At the PBEsol level, TiRh4ZnCdAl (P4mm) ((2+2) SL) shows a density of states within about 0.4 eV of the Fermi level of 0.276 states/eV per atom.